First-principles data

[r2SCAN meta-GGA] Ru solute at the Σ7(321)[-111] STGB of fcc Ir, areal solute density 1/0.83 nm⁻² (remark: this method missed its lab check): segregation energy at the most stable site, relative to a substitutional site in bulk Ir (negative = favorable segregation) = -0.03 eV